Calculated properties

At the r2SCAN level, the (10-4) facet of Pd<sub>7</sub>Se<sub>2</sub> (P2<sub>1</sub>/c) (Se-terminated, with 2 Pd beneath) shows a surface energy of 0.93 J/m2.
According to r2SCAN with HSE06 band edges, Al on Si's site in Bi2Si3O9 (P63/m) (remark: further charges may be stable) has a unpaired electrons (charge 0) of 1 and a unpaired electrons (charge -1) of 0.00.
According to r2SCAN, lanthanum diffusing interstitially in aluminum(III) oxide (R-3c) (corundum, triply positive) (remark: r2SCAN's barrier changed by -0.49 eV from the smaller supercell to the larger, so it may not be converged in the cell's size; In r2SCAN a form with the displaced host atom further from the guest, or the host further rearranged, lies up to 0.6 eV below the lowest compact form) has a migration barrier (in all three dimensions) of 4.33 eV.
According to r2SCAN+U, the (111) facet of MnSc<sub>2</sub>O<sub>4</sub> (Fd-3m) (terminated by half a layer of Sc, with Mn beneath) has a filled surface states above valence top of 0.49 eV, an empty surface states below conduction bottom of 1.74 eV and a tensile surface stress averaged over directions of -1.9 N/m.
According to r2SCAN, a neutral Ta vacancy in Ta3Zn3N (Fd-3m) (Ta-rich) has a unrelaxed formation energy of 2.72 eV and a change of net moment of 0.0 μB.
According to r2SCAN, Hf<sub>Ga</sub>–Li<sub>Ga</sub> in β-gallium sesquioxide has a transition level above valence band (+2/+1) of -0.11 eV, a transition level above valence band (+1/0) of 0.01 eV and a transition level above valence band (0/-1) of 0.43 eV.
According to HSE06, the F<sub>S</sub> defect in discandium trisulfide (P-1) (site 2i at 0.35 0.22 0.38) has a transition level above valence band (+1/0) of 2.19 eV and a transition level below conduction band (+1/0) of 0.04 eV.
At the r2SCAN level, the (010) facet of Sr<sub>2</sub>SnS<sub>5</sub> (P2<sub>1</sub>2<sub>1</sub>2) (S-terminated, with SrS beneath) shows a surface energy of 0.61 J/m2.
According to r2SCAN+rVV10, the (102) facet of KSn<sub>2</sub>Cl<sub>5</sub> (I4/mcm) (Sn-terminated, with Cl beneath) has a surface energy of 0.20 J/m2.
According to r2SCAN, the N<sub>O</sub> defect in hexagonal lanthanum sesquioxide (remark: the host may rearrange around N_O(+2)) has a transition level above valence band (+2/0) of 1.10 eV.
According to r2SCAN, a neutral Ta vacancy in Li4TaNb3O12 (R3) (Ta-rich) has a defect formation energy of 14.41 eV.
According to r2SCAN with HSE06 band edges, the K<sub>Si</sub> defect in alpha-trisilicon tetranitride (site 6c at 0.08 0.51 0, in the growth that favours it most) (remark: further charges may be stable) has a formation energy with Fermi level at valence band top (charge 0) of 7.65 eV, a formation energy with Fermi level at valence band top (charge -1) of 9.02 eV, a formation energy with Fermi level at valence band top (charge -2) of 12.15 eV and a formation energy with Fermi level at valence band top (charge -3) of 15.64 eV.
At the r2SCAN+rVV10 with HSE06 band edges level, interstitial H in Sr2Ge2Se5 (P21/c) (remark: further charges may be stable) shows a transition level above valence band (+1/-1) of 1.59 eV and a transition level below conduction band (+1/-1) of 0.55 eV.
At the DD-RSH-CAM level, the La<sub>Ca</sub> defect in SrCaSi (Pnma) (remark: further charges may be stable) shows a transition level above valence band (+1/0) of 0.81 eV and a transition level below conduction band (+1/0) of 0.00 eV.
At the r2SCAN level, a neutral Ge vacancy in Ag2ZnGeS4 (Pmn21) (Ge-rich) shows a change of net moment of 0.0 μB.
According to r2SCAN+U, a substitutionally disordered alloy of LaV<sub>0.5</sub>Pd<sub>0.5</sub>O<sub>3</sub> (Pnma) has a volume of 13.6 Å³/atom.
According to r2SCAN+rVV10 with HSE06 band edges, the O<sub>I</sub> defect in Ca<sub>8</sub>AsP<sub>3</sub>I<sub>4</sub> (R-3m) (site 9d at 0.5 0 0.5, in the growth that favours it most) (remark: further charges may be stable) has a formation energy with Fermi level at valence band top (charge 0) of 2.98 eV and a formation energy with Fermi level at valence band top (charge -1) of 3.59 eV.
According to HSE06, a Ba2CoMoO6(110) slab (Fm-3m) (2 O termination above Ba2CoMoO2, from the bulk band edges) has an electron affinity of 3.45 eV.
At the r2SCAN+rVV10 with HSE06 band edges level, the Cd<sub>Mg</sub> defect in MgHgCd<sub>2</sub>S<sub>4</sub> (I-42m) shows a transition level above valence band (+2/0) of 0.06 eV and a transition level below conduction band (+2/0) of 2.16 eV.
At the r2SCAN with HSE06 band edges level, the Mo<sub>As</sub> defect in alpha-aluminum orthoarsenate shows an emission width at 300 K (hole capture at charge 0) of 0.85 eV.
At the r2SCAN+rVV10 with HSE06 band edges level, O on S's site in ZrS2 (R-3m) (site 6c at 0 0 0.21, in the growth that favours it most) shows a formation energy with Fermi level at valence band top (charge 0) of 0.69 eV.
According to r2SCAN+rVV10 with HSE06 band edges, Hg on Mg's site in MgHgSn2As4 (I-4) (in the growth that favours it most) has a formation energy with Fermi level in mid gap of 0.10 eV.
According to HSE06, the Va<sub>As</sub> defect in Na<sub>3</sub>Cd<sub>2</sub>AsO<sub>6</sub> (C2/m) has a transition level above valence band (+1/0) of 0.76 eV, a transition level below conduction band (+1/0) of 2.21 eV, a transition level above valence band (0/-1) of 1.31 eV, a transition level below conduction band (0/-1) of 1.65 eV, a transition level above valence band (-1/-2) of 2.30 eV and a transition level below conduction band (-1/-2) of 0.67 eV.
According to HSE06, the S<sub>Hg</sub> defect in Hg<sub>2</sub>ZnS<sub>3</sub> (Cmc2<sub>1</sub>) (remark: further charges may be stable) has a transition level above valence band (+2/+1) of 0.16 eV, a transition level below conduction band (+2/+1) of 1.10 eV, a transition level above valence band (+1/0) of 0.52 eV and a transition level below conduction band (+1/0) of 0.74 eV.
At the r2SCAN level, the (010) surface of FeB4 (Pnnm) (ending in B over B and B and, on the other side, ending in Fe over B) shows a mean surface energy of 3.42 J/m² and a mean tensile surface stress averaged over directions of 6.1 N/m.
According to r2SCAN+rVV10, BTe (R-3m) has a layer electron affinity of 3.03 eV, a layer thickness between outermost nuclei of 3.72 Å, a layer strain when freed of 0.0 %, a layer spacing in the crystal of 7.50 Å and a shortest contact between layers of 4.31 Å.
At the r2SCAN with HSE06 band edges level, the Va<sub>Ti</sub> defect in Ba<sub>3</sub>Ti<sub>2</sub>O<sub>7</sub> (Fmm2) (remark: further charges may be stable) shows a transition level above valence band (+2/0) of 0.99 eV, a transition level below conduction band (+2/0) of 2.88 eV, a transition level above valence band (-3/-4) of 1.70 eV and a transition level below conduction band (-3/-4) of 2.17 eV.
At the HSE06 level, the (11-1) facet of SbO(PO<sub>4</sub>) (C2/c) (terminated by half a layer of Sb, with O beneath, from the bulk band edges) shows an electron affinity of 3.75 eV.
According to r2SCAN, the (100) surface of CrO(SeO4) (P-1) (ending in half a plane of O over Se, O, half a plane of O and O, from the bulk band edges) has an ionization energy of 8.63 eV.
At the r2SCAN level, the (001) surface of Ti3C2N (Immm) (ending in half a plane of TiN over TiC) shows a surface energy of 2.45 J/m2.
At the r2SCAN+U level, the (111) facet of cubic double perovskite Sr<sub>2</sub>CrTaO<sub>6</sub> (terminated by half a layer of Cr, with SrO<sub>3</sub> beneath, from the bulk band edges) shows an electron affinity of 1.42 eV.
At the r2SCAN with HSE06 band edges level, Li on Ca's site in Ca2ScSbO6 (P21/c) (remark: further charges may be stable) shows a transition level above valence band (0/-1) of 1.14 eV and a transition level below conduction band (0/-1) of 4.64 eV.